compound	symmetry	case	functional	result
Mo2Ta2CN	Pm	-	PBEsol+DMFT	largest lasting moment of a d shell in the paramagnet 0.060 μB; largest instantaneous moment of a d shell 1.764 μB; mass enhancement of the quasiparticles 1.074
α′-Ag3In	Pm-3m	+1% uniaxial strain along [111]	BEEF-vdW	density of states within about 0.2 eV of the Fermi level 0.324 states/eV per atom; mean Fermi velocity 11.74 10⁵ m/s
HgMnCl2	C2/m	+2.4% biaxial strain in the (010) plane, other dimensions held	DFT (r2SCAN)	net magnetic moment 0.0 μB per atom
GaNaTe2	P-4m2	-	DFT (r2SCAN)	volume 34 Å³ per atom
Zr4V4Sn3Ge	I4mm	-	DFT (PBEsol)	density 7.499 g/cm³; mean distance to the nearest neighbour 2.691 Å; lattice constant a 5.403 Å; lattice constant c 15.13 Å; mean distance from Sn to its 9 nearest neighbours 2.800 Å; mean distance from Ge to its 9 nearest neighbours 2.721 Å
CuAg2SiTe4	I-42m	-	TM	density of states within about 0.2 eV of the Fermi level 0.515 states/eV per atom
Li4Cs2PSb	Pmm2	-	PBEsol+D4	formation energy -0.5 eV per atom
Sn2NiCaGe	I4mm	-	hybrid DFT (HSE06)	volume 22 Å³ per atom
HfZrSnS6	R3	on the lattice of HfTiSnS6	vdW-DF3-opt1	calculated smallest direct gap 1.010 eV
RbCsH4N2	Pm	-	DFT (r2SCAN)	elastic Debye temperature 198.1 K
BeMgSe2	I-42d	-	PET-MAD-S 1.6+D3(BJ) (machine-learned potential)	formation energy -1.2 eV per atom
ReRh2	Cmcm	+2% biaxial strain in the (010) plane	BEEF-vdW	volume 15 Å³ per atom